Simulation summary

| formula | space group | case | functional | remark | result |
|---|---|---|---|---|---|
| Ge2ON2 | Cmc21 | Al_Ge | r2SCAN with HSE06 band edges | further charges may be stable | zero-phonon line for electron capture in charge state 0 3.04 eV; relaxation energy for electron capture in charge state 0 0.83 eV; average phonon energy for electron capture in charge state 0 66 meV; lower limit on the Huang–Rhys factor for electron capture by a center of charge 0 12.5; classical barrier height Eb for radiationless electron capture at defect charge 0 1.48 eV; emission peak energy for radiative electron capture in charge state 0 2.21 eV |
| ErNaCs2Cl6 | Fm-3m | Er_Na | r2SCAN+rVV10 with HSE06 band edges | - | number of unpaired electrons outside 4f shells in charge state +2 0.00; number of unpaired electrons outside 4f shells in charge state +1 1; number of unpaired electrons outside 4f shells in charge state 0 2; number of unpaired electrons outside 4f shells in charge state -1 3 |
| Al10Ru2Ca | Cmcm | (111) facet, top layer a half-occupied layer of Ru, then Al | DFT-r2SCAN | - | surface formation energy 1.68 J/m^2 |
| Sc11Nb3O24 | P1 | O vacancy, site 1a at 0.47 0.15 0.01, in the growth that favours it most | r2SCAN with HSE06 band edges | further charges may be stable | defect formation energy of the +2 charge state for EF at the valence band edge -5.48 eV; defect formation energy of the +1 charge state for EF at the valence band edge -1.64 eV |
| Si2BP | I-42d | (101) facet, top layer a half-occupied layer of Si, then P, from the bulk band edges | DFT-HSE06 | - | electron affinity 4.44 eV |
| Ga2Fe6B | P-62m | (11-20) facet, top layer Fe, then 2 Fe | DFT-r2SCAN | - | vacuum work function 3.92 eV |
| BaSi4O9 | P-6c2 | Si vacancy, site 6k at 0.45 0.03 0.25 | r2SCAN with HSE06 band edges | - | transition level ε(2+/1+) measured from the VBM 1.17 eV; transition level ε(2+/1+) measured down from the CBM 5.02 eV; transition level ε(1+/0) measured from the VBM 1.31 eV; transition level ε(1+/0) measured down from the CBM 4.88 eV; transition level ε(0/1-) measured from the VBM 2.20 eV; transition level ε(0/1-) measured down from the CBM 3.99 eV |
| Ba3As14 | P21/c | V_Ba, site 4e at 0.18 0.16 0.37 | r2SCAN+rVV10 with HSE06 band edges | further charges may be stable | zero-phonon line for electron capture in charge state +2 1.11 eV; relaxation energy for electron capture in charge state +2 0.27 eV; average phonon energy for electron capture in charge state +2 16 meV; lower limit on the Huang–Rhys factor for electron capture by a center of charge +2 16.5; classical barrier height Eb for radiationless electron capture at defect charge +2 0.67 eV; emission peak energy for radiative electron capture in charge state +2 0.84 eV |
| Al3NiCa2 | P63/mmc | (0001) facet, top layer Ni, then Ca | DFT-r2SCAN | - | vacuum work function 2.42 eV |
| ScY5N6 | C2/m | S_N, site 8j at 0.24 0.34 0.75 | DFT-HSE06 | - | transition level ε(1+/0) measured from the VBM 1.07 eV; transition level ε(1+/0) measured down from the CBM 0.00 eV |
| MoTa2O6 | C2/m | (310) facet, top layer Mo, then O (out of TaO), O, O, Ta (out of TaO) and O | DFT-r2SCAN | - | occupied surface-state energy referenced to the valence band top 0.17 eV; mean in-plane tensile surface stress -1.7 N/m |
| In2ZnTeSe3 | P1 | F_Te | DFT-HSE06 | - | transition level ε(1+/1-) measured from the VBM 1.22 eV; transition level ε(1+/1-) measured down from the CBM 0.44 eV |
| monoclinic HfO2 | - | Ca_Hf | DFT-HSE06 | the host may rearrange around Ca_Hf(0) | transition level ε(0/2-) measured from the VBM 1.22 eV; transition level ε(0/2-) measured down from the CBM 4.47 eV |
| AlCdAsSe | R3m | H_i | r2SCAN+rVV10 with HSE06 band edges | - | transition level ε(1+/1-) measured from the VBM 1.28 eV; transition level ε(1+/1-) measured down from the CBM 0.73 eV |
| Sc2Te3 | P21/m | (10-1) facet, top layer Te, then Te and Sc | r2SCAN+rVV10 | - | surface formation energy 0.33 J/m^2 |
| AgPbAsS3 | P21/c | F on S's site, site 4e at 0.28 0.05 0.16 | DFT-HSE06 | further charges may be stable | transition level ε(1+/1-) measured from the VBM 1.32 eV; transition level ε(1+/1-) measured down from the CBM 0.77 eV |
| Sc5SbSe5 | C2/m | - | DFT-r2SCAN | - | average volume per atom 23.0 Å^3/atom |
| GeS2 | I-42d | Sb_Ge | r2SCAN with HSE06 band edges | - | zero-phonon line for electron capture in charge state +1 1.97 eV; relaxation energy for electron capture in charge state +1 0.76 eV; average phonon energy for electron capture in charge state +1 38 meV; classical barrier height Eb for radiationless electron capture at defect charge +1 0.48 eV; emission peak energy for radiative electron capture in charge state +1 1.21 eV; PL band width W(300 K) for electron capture by the +1 state 0.51 eV |
| MnAlSi | I4mm | (101) surface, ending in Si over Mn, from the bulk band edges | DFT-HSE06 | - | ionization potential (IP) 5.30 eV |
| stannite SnHgCu2S4 | - | (110) facet, top layer Cu2S2, then HgSnS2 | DFT-r2SCAN | - | vacuum work function 5.62 eV |
| InMgLa14 | P4/mmm | (100) facet, top layer La3Mg, then 4 La | DFT-r2SCAN | - | vacuum work function 2.83 eV |
| ordered inverse spinel SnZn2O4 | P4122 | V_O, site 8d at 0.01 0.26 0.76 | r2SCAN with HSE06 band edges | further charges may be stable | number of unpaired electrons per defect of charge +2 0.00; number of unpaired electrons per defect of charge +1 1; number of unpaired electrons per defect of charge 0 0.00 |
| sinhalite (AlMgBO4) | - | (100) facet, top layer Mg, then 2 O, from the bulk band edges | DFT-r2SCAN | - | electron affinity -1.51 eV |
| CaBa5Te6 | C2/m | (010) facet, top layer 2 Ba, then 2 Te, from the bulk band edges | r2SCAN+rVV10 | - | electron affinity 2.46 eV |
| NiFe | C2/m | (001) facet, top layer Fe, then Ni | DFT-r2SCAN | - | surface formation energy 2.46 J/m^2 |
| Al16Pd7Zr6 | Fm-3m | (100) facet, top layer a half-occupied layer of Pd, then Zr | DFT-r2SCAN | - | vacuum work function 4.41 eV |
| Nb4CuSi | P4/mcc | (001) surface, ending in Cu (out of CuSi) over 4 Nb | DFT-r2SCAN | - | vacuum work function 4.59 eV |
| Al18Ti2Mg3 | Fd-3m | (110) facet, top layer 1.5 Al (out of 5 Al), then a half-occupied layer of MgTi, 2 Al, 3.5 Al (out of 5 Al) and Mg2TiAl4 | DFT-r2SCAN | - | Δz of surface Al (positive away from the slab center) -0.26 Å |
| ZrAc2Cs2Se6 | C2/m | Nb_Zr | r2SCAN+rVV10 with HSE06 band edges | - | zero-phonon transition energy for hole capture by the q = 0 defect 1.43 eV; structural relaxation energy after a defect of charge 0 captures a hole 0.33 eV; average vibrational quantum for hole capture by a center of charge 0 22 meV; Huang–Rhys factor S (lower bound, hole capture, q = 0) 15.3; classical barrier height Eb for nonradiative h⁺ capture at q = 0 0.91 eV; emission maximum assuming radiative hole capture by a center of charge 0 1.10 eV |
| Eu4LiB3N6 | Im-3m | V_N^{×}, N-rich | DFT-r2SCAN | - | energy of formation with atoms fixed at their unrelaxed positions 3.78 eV; net moment change 1 μ_B |
| Co2FeGe2 | Pmma | (100) facet, top layer CoGe2, then FeCo | DFT-r2SCAN | - | vacuum work function 4.47 eV |
| NaCsTe | P4/nmm | Fe_Na | r2SCAN+rVV10 with HSE06 band edges | - | transition level ε(2+/1+) measured from the VBM 0.41 eV; transition level ε(2+/1+) measured down from the CBM 2.49 eV; transition level ε(1+/0) measured from the VBM 1.92 eV; transition level ε(1+/0) measured down from the CBM 0.97 eV |